compound & space group & system & functional & result & observed \\
\hline
Mg$_{2}$TeS & P$\bar{4}$m2 & - & GGA-PBEsol & mean lattice thermal conductivity at 300 K 9.862 W/(m K); lattice thermal conductivity across the c axis at 300 K 11.17 W/(m K); lattice thermal conductivity along the c axis at 300 K 7.251 W/(m K); mean lattice thermal conductivity at 300 K with a single isotope of each element 10.34 W/(m K) & - \\
Al$_{4}$P$_{3}$Sb & R3m & - & PET-MAD-S 1.6 (machine-learned potential) & mean lattice thermal conductivity at 300 K 30.57 W/(m K); lattice thermal conductivity across the c axis at 300 K 40.18 W/(m K); mean lattice thermal conductivity at 300 K with a single isotope of each element 30.81 W/(m K) & - \\
CdZnO$_{2}$ & C222 & - & PET-MAD-S 1.6 (machine-learned potential) & mean lattice thermal conductivity at 300 K 9.832 W/(m K); mean lattice thermal conductivity at 300 K with a single isotope of each element 10.19 W/(m K) & - \\
chalcopyrite BeGeN$_{2}$ & - & +0.8% isotropic strain within the (100) plane & PET-MAD-S 1.6 (machine-learned potential) & mean lattice thermal conductivity at 300 K 73.15 W/(m K); lattice thermal conductivity across the c axis at 300 K 71.53 W/(m K); lattice thermal conductivity along the c axis at 300 K 76.37 W/(m K); mean lattice thermal conductivity at 300 K with a single isotope of each element 87.63 W/(m K) & - \\
spinel Mg$_{2}$GeO$_{4}$ & - & - & r2SCAN meta-GGA & mean lattice thermal conductivity at 300 K 36.49 W/(m K); mean lattice thermal conductivity at 300 K with a single isotope of each element 38.18 W/(m K) & - \\
BeZnTe2 & P-4m2 & +0.8% uniaxial strain along [110] & PET-OMat-S (machine-learned potential) & mean lattice thermal conductivity at 300 K 17.05 W/(m K); lattice thermal conductivity across the c axis at 300 K 18.15 W/(m K); lattice thermal conductivity along the c axis at 300 K 14.84 W/(m K); mean lattice thermal conductivity at 300 K with a single isotope of each element 18.47 W/(m K) & - \\
GeSi$_{2}$ & I4$_{1}$/amd & under an applied pressure of 1 GPa & PET-MAD-S 1.6 (machine-learned potential) & mean lattice thermal conductivity at 300 K 67.46 W/(m K); lattice thermal conductivity across the c axis at 300 K 78.06 W/(m K); lattice thermal conductivity along the c axis at 300 K 46.28 W/(m K); mean lattice thermal conductivity at 300 K with a single isotope of each element 78.66 W/(m K) & - \\
rock-salt ZnO & Fm$\bar{3}$m & - & PET-OMAD-S (machine-learned potential) & mean lattice thermal conductivity at 300 K 7.042 W/(m K); mean lattice thermal conductivity at 300 K with a single isotope of each element 7.122 W/(m K) & ZnO (P63mc): thermal conductivity 0.6 W/(cm K), or 60 W/(m K) \\